Calculated properties

r2SCAN meta-GGA gives the hcp Ru(0001) / 28.1 O atoms per nm² / hcp Ru(0001) junction (listed from the bottom up, close-packed rows parallel) (remark: an idealized interface; a lower structure may exist) a net Bader charge per unit area of the O of -22.0 e/nm².
r2SCAN meta-GGA predicts that the CsCl-type RhAl(110) / 8 O atoms per nm² / CsCl-type RhAl(110) junction (listed from the bottom up, close-packed rows parallel) (remark: an idealized interface; a lower structure may exist) has a net Bader charge per unit area of the O of -12.5 e/nm².